Calculated properties

## borophosphosilicate glass with a 3:2:14 molar ratio of boron to phosphorus to silicon (model composition Si28B6P4O75), reaction Si-O + HCl → Si-Cl + H-O of one molecule with one Si-O bond, one typical bond, r = 1.61 Å, θ(Si–O–Si) = 147°, nearest neighbors of attacked Si: 4 O, of leaving O: 2 Si
PBE0-D3(BJ) on r2SCAN+rVV10 geometries results
remark: the glass is a bond-switching model; the highest of 2 saddles
computed gap of the cell at Γ (at the transition state): 7.35 eV

## OsSi [Pm-3m], free-standing 0.56 nm diameter [110] nanowire, 8 atoms per repeat, as Os4Si4
RPBE on rescaled r2SCAN geometries results
remark: not checked against measurements
excess energy over the bulk crystal (0 K): 1.301 eV/atom
excess energy per nominal surface area (0 K): 2.24 J/m²

## structurally amorphous Co50W50, melt-quenched, collinear ferromagnetic initialisation
DFT (PBEsol) results
remark: a learned potential made the glass
rough share of the projected density of states at the Fermi level (on Co): 63 %
rough share of the projected density of states at the Fermi level (on W): 37 %

## Si₂Ge≡Ge• centre near the SiO2/relaxed Si0.5Ge0.5(001) interface, 0.9 Å into the Si0.5Ge0.5 from interface 1, total charge 0, reaction: Ge-H + HF → Ge-F + H2
HISS results
remark: one path at one site in one model; not checked against measurements
forward barrier: 2.07 eV
reverse barrier: 1.08 eV
reaction energy (final less initial state): 0.98 eV